{"compound": "ScRhO3", "space_group": "Pnma", "method": "r²SCAN + SOC", "spin-orbit-induced spin splitting in the valence band [meV]": 0.00, "valence-band linear Rashba/Dresselhaus spin-splitting coefficient [eV Å]": 0.00, "spin splitting Δ_CB [meV]": 0.00, "CB spin-splitting coefficient α [eV Å]": 0.00}
{"compound": "Zr6RuZn5", "space_group": "Cmmm", "method": "DFT (r2SCAN)", "minimum Zr–Ru interatomic distance [angstrom]": 2.83, "minimum Zr–Zn interatomic distance [angstrom]": 2.85}
{"compound": "RuPdAs6", "space_group": "C2/m", "method": "hybrid DFT (HSE06)", "calculated band gap [eV]": 0.0}
{"compound": "Sr2AgGa3Ge4", "space_group": "P-4m2", "method": "DFT (r2SCAN)", "interband part of Im ε(ω) at a photon energy of 3 eV": 19, "interband part of Im ε(ω) at a photon energy of 5 eV": 6.1}